First-principles data

We ran r2SCAN on r2SCAN+rVV10 geometries on a t-ZrO$_2$ (112) slab in vacuum (P42/nmc, 8 cation layers) (indexed on a 3.6 × 3.6 × 5.2 Å cell, with 4 H2O taken up on each face per 37 Å² cell) (remark: not checked against measurements) and found that its parent-crystal ΔE vs. bulk monoclinic (P21/c) is 79.8 meV per cation. When a t-Hf$_{0.5}$Zr$_{0.5}$O$_2$ (110) slab in vacuum (P42/nmc, 2 cation layers) (indexed on a 3.6 × 3.6 × 5.2 Å cell, Hf and Zr in alternate planes, in-plane lattice relaxed, with areas as cut, bare, held to its symmetry) is calculated with PBEsol on r2SCAN+rVV10 geometries (remark: not checked against measurements), the parent-crystal ΔE vs. bulk monoclinic (P21/c) is 106.6 meV per cation. When an unsupported r-HfO$_2$(111) film (R3, 5 cation layers) (indexed on a 5.1 × 5.1 × 5.1 Å cell, with 1 × (F⁻ added on the positive face and O replaced by F on the negative face) per 44 Å² cell) is calculated with r2SCAN on r2SCAN+rVV10 geometries (remark: not checked against measurements), the parent-crystal ΔE vs. bulk monoclinic (P21/c) is 203.7 meV per cation.